[r²SCAN] rutile-type zirconia, Bi substitutional on Zr, 1/8 substitution: substitutional energy = 8.54 eV
[HSE] wurtzite magnesium oxide (P6_3mc), (10-10) facet, 14.3 Å thick: electron affinity = 2.16 eV; vs expt.: MgO (Fm-3m): electron affinity 1.2 eV
[PBE+D3(BJ)] Bi2 S3 Sb2 Se1 Te2 (Pm): atomic volume = 27.6 Å3/atom
[GGA-PBE] ZnO (P42/mnm) (remark: doubtful): static dielectric constant = 10.3; vs expt.: ZnO (wurtzite, P63mc): static permittivity 8.5 (298 K)
[GGA-PBE] Ba2 La1 Nb1 O6 (C2/m), (010) facet, 6.1 Å thick: electron affinity = 1.58 eV
[PBE+D3(BJ)] S1 Se1 Sn2 Te2 (P3m1): density of states within about 0.4 eV of the Fermi energy = 0.381 states/eV per atom
[GGA-PBE] Mo1 S1 Se1, neutral antisite Se on the S sublattice in a sheet, cell size N_atoms = 36: thickness d from the bottommost to the topmost atom = 3.428 angstrom, mean radial displacement of the defect's first coordination shell (positive outward) = 0.008 angstrom, largest displacement of a host atom = 0.050 angstrom
[GGA-PBEsol] wurtzite gallium antimonide (P6_3mc): formation energy per atom = -0.11 eV/atom; vs expt.: GaSb (F-43m): formation enthalpy -41.8 kJ/mol (298 K)